r2SCAN+rVV10 predicts that the reaction Hf(NMe2)4 → HfC8H24N4(H)* (in which the surface's O-H bond parts, with what it took from the surface in brackets; Hf(NMe2)4 = tetrakis(dimethylamido)hafnium) at a full inhibitor layer of 3-hexyne (bound by hexyne + H* → C6H11*; 2.5 per nm²) on non-crystalline HfO2 with 6.7 surface OH groups per square nanometer (1.19 nm² of surface per supercell) (remark: one patch of a glass that a learned potential made) has a length of the reacting N–H bond in the transition-state structure of 1.25 Å and a length of the reacting O–H bond in the transition-state structure of 1.29 Å.